## Ca₂BiInO₆ in #14
r²SCAN results
energy above hull: 0.0 meV/atom
cohesive energy: 4.76 eV/atom
density: 6.29 g/cm³
formation energy with spin-orbit coupling: -2.122 eV/atom